Simulation summary

Formula & Symmetry & Case & Functional & Remark & Result \\
\hline
monoclinic calcium monoaluminate & P2_1/m & Pb-on-Al substitution (site 1 of 2), on 1 of 8 sublattice sites & r2SCAN meta-GGA & - & substitutional energy 8.3 eV \\
hexagonal BaCuSi & P-6m2 & (11-20)-oriented surface, thickness t = 8.2 Å & r2SCAN meta-GGA & - & work function φ 2.8 eV \\
BiInTe3 & P-1 & neutral Bi vacancy, 30-atom cell & r2SCAN+D3(BJ) & - & average outward displacement of the defect's nearest neighbors -0.628 angstrom; maximum host-atom displacement Δr_max 2.682 angstrom \\
monoclinic ordered In0.875Ga0.125P & Cm & As-on-P substitution (site 5 of 8), on 1 of 16 sublattice sites & DFT-LDA & doubtful: it includes the strain energy of another functional's geometry & substitutional energy 0.1 eV \\
triclinic ordered In0.125Ga0.875As0.25Sb0.75 & P1 & neutral Sb-site vacancy (site 2 of 6), 32-atom cell, μ_i = μ_i(pure element) & DFT (PBEsol) & doubtful & defect formation energy 2.7 eV \\
orthorhombic TaMn2B4 & Immm & - & DFT-LDA & - & electronic density of states near the Fermi level (within about 0.2 eV) 0.390 states/eV per atom; spin polarization near the Fermi level -9.69 %; largest atomic spin magnetic moment 1.756 Bohr magnetons \\
thorium monoselenide & - & (110) surface slab, ≈10 Å thick, Th → Y substitution at the outermost Th sites & HSE06 hybrid DFT & - & calculated energy gap 0.0 eV \\
CaMg5As4 & P-3m1 & (11-20) surface, 8.6 Å film & HSE06 hybrid DFT & - & calculated minimum direct band gap 1.517 eV \\
monoclinic FePd3Au & C2/c & (001)-oriented surface, thickness t = 4.5 Å & DFT (PBEsol) & - & work function φ 5.2 eV \\
Ba4Mg2AsO5 & P1 & middle pair & r2SCAN meta-GGA & - & calculated largest spacing between adjacent energy levels near the Fermi level 1.486 eV; calculated E_gap (HOMO-LUMO) 1.486 eV \\
tetragonal Ba2Ca2As2O & I4/mmm & S-on-As substitution, on 1 of 10 sublattice sites & r2SCAN meta-GGA & - & substitutional energy -0.8 eV \\
cubic Ca3Cu4Ga4 & I-43m & - & r2SCAN meta-GGA & - & volume 19 A^3/atom \\
tetragonal LaRh2PtB & P4/mmm & neutral Pt-site vacancy, 30-atom cell, μ_i = μ_i(pure element) & r2SCAN+SOC & doubtful: it includes the strain energy of another functional's geometry & defect formation energy 1.0 eV \\
Zr3Au2In & P4/mmm & - & optB88-vdW & - & electronic density of states near the Fermi level (within about 0.4 eV) 0.902 states/eV per atom \\
orthorhombic Ba2Pt5Ga4 & Fmmm & neutral Ba-site vacancy, 33-atom supercell & DFT (PBEsol) & - & electronic density of states near the Fermi level (within about 0.4 eV) 0.350 states/eV per atom \\
TlHF2 & - & (100) film, about 9 Å thick (on the ordered crystal's own axes), with Cl for the outermost F & sX-LDA & - & calculated minimum direct band gap 3.507 eV \\
Zr2Ru3NiGe3 & Amm2 & - & PET-OMat-S (machine-learned potential) & - & volume 16 A^3/atom \\
orthorhombic La2Cu4AlSn3 & C222 & Ga-on-Sn substitution (4-fold site), on 1 of 9 sublattice sites & HSE06 hybrid DFT & - & electronic density of states near the Fermi level (within about 0.4 eV) 0.336 states/eV per atom \\
rhombohedral Ag3Cu2Al3 & R3m & - & HSE06 hybrid DFT & - & electronic density of states near the Fermi level (within about 0.2 eV) 0.245 states/eV per atom \\
MgLaCu2 & - & (10-10) film, about 8 Å thick, with Ag for the outermost Cu & DFT-LDA & - & work function φ 3.6 eV \\
MgPdGa & I4mm & (100) surface, 8.1 Å film & DFT (PBEsol) & - & work function φ 3.9 eV \\
ZrMo2N3 & P63/mcm & - & DFT-LDA & doubtful: it includes the strain energy of another functional's geometry & heat of formation -1.1 eV/atom \\
cubic VMn2As & Fm-3m & - & HSE06 hybrid DFT & - & electronic density of states near the Fermi level (within about 0.4 eV) 0.045 states/eV per atom \\
2H-cadmium diiodide & - & 2D form, 2 ML & LDA+SOC & - & ionization potential 6.1 eV \\